First-principles data

r2SCAN meta-GGA gives layered hexagonal phase of ZnO containing lithium at 8.33% and yttrium at 8.33% of the cation sites, constrained to stay flat (fully relaxed, single Zn40Li4Y4O48 SQS) (remark: not checked against measurements) a unit-cell dimension a of 3.452 Å and a unit-cell dimension along the c axis of 4.540 Å.
DFT-LDA gives TiO2 in the rutile structure with La on 2 of the Ti sites and Li on 2 of the interstitial sites in 8 formula units (lowest in energy of the arrangements tried, relaxed to σij = 0, P1 space group, indexed on the ideal rutile cell with a ≤ b) (remark: not checked against measurements; the rutile cell is partly reconstructed; another form of the cell is lower in this method) a length of lattice vector a of 5.065 Å, a b-axis length of 5.115 Å, a length of lattice vector c of 3.153 Å, a V/Z of 38.84 Å³ and a largest absolute difference between a cell angle and 90° of 13.2 degrees.
DFT-LDA predicts that perovskite BaZrO3 with 2 Na substituting for Ba and 1 O vacancy per 8 formula units (energetically lowest arrangement found, zero-stress geometry, Pmm2, pseudocubic a ≤ b ≤ c (a shortest, c longest)) (remark: not checked against measurements; its symmetry isn't settled) has a length of lattice vector a of 4.119 Å, a b-axis length of 4.120 Å, a length of lattice vector c of 4.157 Å, a V/Z of 70.55 Å³ and a mean octahedron–anion–octahedron bond angle of 170.9 degrees.
As measured, SnO (P4/nmm) has a = 3.799, c = 4.841 Å (tetragonal, PbO type, X-ray powder diffraction). r2SCAN+rVV10 predicts that SnO in P4/nmm (litharge structure) has a length of lattice vector a of 3.799 Å and a length of lattice vector c of 4.776 Å.
DFT (PBEsol) gives cubic zinc-blende AlN with 8.33% of the cations substituted by Ga and 8.33% by Gd (fully relaxed, single Al40Ga4Gd4N48 SQS) (remark: not checked against measurements) a unit-cell dimension a of 4.462 Å.
DFT-LDA gives layered hexagonal phase of AlN containing gallium at 4.17% and gadolinium at 4.17% of the cation sites, constrained to stay flat (fully relaxed, single Al44Ga2Gd2N48 SQS) (remark: not checked against measurements) a unit-cell dimension a of 3.310 Å and a unit-cell dimension along the c axis of 4.181 Å.
DFT (PBEsol) gives zinc blende Zn0.67Mg0.33O with S on 2.08% of the anion sites (fully relaxed, single Zn32Mg16O47S SQS) (remark: not checked against measurements) a unit-cell dimension a of 4.569 Å.
r2SCAN+rVV10 predicts that cubic zinc-blende AlN with 4.17% of the cations substituted by Be and 4.17% by Ge (fully relaxed, single Al44Be2Ge2N48 SQS) (remark: not checked against measurements) has a unit-cell dimension a of 4.354 Å.
HSE06 hybrid DFT gives the polar Pca2₁ phase of Hf0.25Zr0.75O2 with 3.12 cat.% Ba and compensating vacancies on 1.56% of O sites (fully relaxed, single Zr24Hf7BaO63 SQS) (remark: not checked against measurements) a unit-cell dimension a of 5.284 Å, a b-axis lattice constant of 5.056 Å and a unit-cell dimension along the c axis of 5.106 Å.
DFT-LDA gives layered hexagonal (held flat) Zn0.67Mg0.33O with Si on 2.08% of the cation sites and compensating vacancies on 2.08% of the cation sites (stress-free, one quasi-random Zn30Mg16SiO48 cell) (remark: not checked against measurements) a unit-cell dimension a of 3.408 Å and a unit-cell dimension along the c axis of 4.278 Å.
r2SCAN meta-GGA predicts that the polar Pca2₁ phase of Hf0.75Zr0.25O2 with 6.25 cat.% Al and compensating vacancies on 1.56% of O sites (fully relaxed, single Hf23Zr7Al2O63 SQS) (remark: not checked against measurements) has a unit-cell dimension a of 5.255 Å, a b-axis lattice constant of 5.019 Å and a unit-cell dimension along the c axis of 5.055 Å.
DFT (PBEsol) predicts that Cd-doped BaTiO3 perovskite (1 Cd replacing Ba per 8 f.u.) (stress-free, space group Amm2, pseudocubic axes a ≤ b ≤ c) (remark: not checked against measurements; functionals give different space groups) has a length of lattice vector a of 3.922 Å, a b-axis length of 4.008 Å, a length of lattice vector c of 4.008 Å, a V/Z of 63.00 Å³, a mean octahedron–anion–octahedron bond angle of 171.0 degrees and a largest absolute difference between a cell angle and 90° of 0.5 degrees.
r2SCAN meta-GGA gives layered hexagonal Zn0.67Mg0.33O with In donors on 12.5% of the cation sublattice and compensating metal-site vacancies on 6.25% of it, flat layers imposed (fully relaxed, single Zn23Mg16In6O48 SQS) (remark: not checked against measurements) a unit-cell dimension a of 3.499 Å and a unit-cell dimension along the c axis of 4.388 Å.
r2SCAN+rVV10 gives rock salt ZnO with S on 4.17% of the anion sites (Zn48O46S2 supercell, zero stress) (remark: not checked against measurements) a unit-cell dimension a of 4.293 Å.
DFT (PBEsol) predicts that Be-doped rock-salt MgO (4 Be replacing Mg in 16 formula units) (one SQS, (111) film clamped to the TiN lattice, space group P1, pseudocubic axes a ≤ b ≤ c) (remark: not checked against measurements; for one orientation of the dopants; the film keeps a shear from its dopants' order) has a length of lattice vector a of 4.179 Å, a b-axis length of 4.187 Å and a length of lattice vector c of 4.212 Å.
DFT-LDA predicts that polar orthorhombic Hf0.5Zr0.5O2 (space group Pca2_1) with 3.12% of the cations replaced by Al and 3.12% by P (fully relaxed, single Hf15Zr15AlPO64 SQS) (remark: not checked against measurements) has a unit-cell dimension a of 5.214 Å, a b-axis lattice constant of 4.994 Å and a unit-cell dimension along the c axis of 5.007 Å.